DFT results

RuIr [P-3m1] by PBE → N(E) within ~0.2 eV of E_F 0.854 states/eV per atom
MoPt2Si3 [Pmc21], Ga substituting for Si (next to 1 Mo, 5 Pt and 2 Si), 1 in 12 by PBEsol → substitutional energy 0.31 eV
cupric oxide (CuO) [P4₂/mmc, no. 131], (101) facet, thickness t = 7.6 Å by r²SCAN → specific surface energy 0.83 J/m²
rocksalt calcium selenide [Fm3̄m, no. 225], (001) facet, thickness t = 14.7 Å by PBE+D3 → VBM depth below vacuum 4.88 eV
BiSbTe₃ [C2/m, no. 12], atomically thin sheet, 1 ML by vdW-DF-C09 → electron affinity χ 4.29 eV
HZO (HfZrO₄) [I4̄m2, no. 119], (100) facet, thickness t = 4.0 Å by HSE06@PBE → computed E_g^dir 6.544 eV
InSb₇ [Im3̄m, no. 229] by PET-OMAD-S (machine-learned potential) → V/N 25.9 A^3/atom
Sn₃S₂Te₄, atomically thin sheet by PBEsol → heat of formation -0.12 eV per atom
CsRb₅Au₂Ge₈ [Pmm2, no. 25] by LDA (remark: doubtful) → hole effective mass m_h* harmonically averaged over directions 0.508 m₀
ZnSnTe₂ [P4/mmm, no. 123] by PET-MAD-S 1.6 (machine-learned potential) → incompressibility 47 GPa
VMo₃Te₈ [Pm, no. 6] by rVV10 → heat of formation -0.19 eV per atom
Co₃IrGa₁₂ [Amm2, no. 38] by MACE-MPA-0 (machine-learned potential) → incompressibility 102 GPa
brucite-type H₂NiO₂, atomically thin sheet, 1 ML by r2SCAN+rVV10 → CBM effective mass 0.71 m₀
Hf₆CN₅ [C2/m, no. 12], (100) facet, thickness t = 6.8 Å by AM05 → N(E) within ~0.2 eV of E_F 0.263 states/eV per atom
baddeleyite (zirconia), (001) facet, thickness t = 5.2 Å by PBEsol → electron affinity χ 3.20 eV [observed: ZrO2 (phase not stated): electron affinity 2.4 eV]
LiCuClBr [P3m1], (11-20) surface, 5.8 Å film by r²SCAN → electron affinity χ 2.63 eV
CsCl-type thallium iodide by r²SCAN → computed energy band gap 2.07 eV [observed: TlI (Cmcm): band gap 2.79 eV]
WRuIr₂O₈ [Cmmm, no. 65], neutral vacant oxygen site (Va_O) (next to 1 Ir, 1 Ru and 1 W), 24-atom supercell, referenced to the pure elements by PBE → formation energy 3.37 eV
HfTaNb₂C₄ [P4/mmm, no. 123], substitutional tin on the tantalum site (Sn_Ta), 1-in-4 replacement by SCAN → N(E) within ~0.4 eV of E_F 0.297 states/eV per atom
distrontium cuprate (Sr₂CuO₃) [Immm, no. 71], (001) facet, thickness t = 6.3 Å by PBEsol (remark: doubtful) → N(E) within ~0.2 eV of E_F 0.110 states/eV per atom
Pt₂GeSi [Pmc2₁, no. 26], neutral vacant germanium site (Va_Ge), 32-atom supercell, referenced to the pure elements by PET-OMAD-S (machine-learned potential) → formation energy 1.30 eV
Sn₃Ge₃N₈ [R3̄m, no. 166], substitutional indium on the germanium site (In_Ge) (4-fold site), 1-in-6 replacement by r²SCAN → largest on-site spin moment 0.116 Bohr magnetons
ruthenium dioxide (RuO₂) [P4₂/mnm, no. 136], substitutional aluminum on the ruthenium site (Al_Ru), 1-in-8 replacement by PET-MAD-S 1.6 (machine-learned potential) → substitutional energy -4.32 eV
CoNiAsSb [P3m1] by PBEsol → cell parameter a 3.725 Å, lattice parameter c 5.029 Å, crystal density 8.638 g cm⁻³, average nearest-neighbor distance ⟨d_NN⟩ 2.432 Å, minimum distance between any two atoms 2.394 Å